Simulation summary

We ran HSE06 on tetragonal FrEuBi (P4/nmm, tetragonal) and found that its theoretical electronic band gap is 0.99 eV.
When Rb3HgMn2Br9 (P-3m1) is calculated with HSE06, the theoretical electronic band gap is 1.89 eV.
When trigonal RbPm(SeO$_4$)$_2$ (P$\bar{3}$, trigonal) is calculated with HSE06 (remark: 4f levels left out), the theoretical electronic band gap is 6.12 eV.
When NbRuRh2H (P4/mmm) is calculated with r2SCAN, the theoretical electronic band gap is 0.00 eV.
We ran r2SCAN+rVV10 on triclinic C$_{22}$H$_{24}$Cd$_2$N$_{10}$O$_{12}$S$_2$ (P$\bar{1}$, triclinic) and found that its theoretical electronic band gap is 3.27 eV.
We ran HSE06 on C10H13NO4 (P-1) and found that its theoretical electronic band gap is 3.65 eV.
We ran r2SCAN on tetragonal LaFeGeN (P4/nmm, tetragonal) and found that its theoretical electronic band gap is 0.00 eV.
When monoclinic Rb$_2$PbSeS (P2$_1$/m, monoclinic) is calculated with HSE06, the theoretical electronic band gap is 1.75 eV.
We ran r2SCAN on orthorhombic Ti$_6$Pd$_5$Ge (Cmmm, orthorhombic) and found that its theoretical electronic band gap is 0.00 eV.
When trigonal KCdAsCl$_6$ (P312, trigonal) is calculated with r2SCAN+rVV10, the theoretical electronic band gap is 3.73 eV.
When cubic Rb2RhCl6 (Fm-3m) is calculated with r2SCAN+rVV10, the theoretical electronic band gap is 0.00 eV.
We ran HSE06 on monoclinic MoO(PO$_4$) (Cc, monoclinic) and found that its theoretical electronic band gap is 2.30 eV.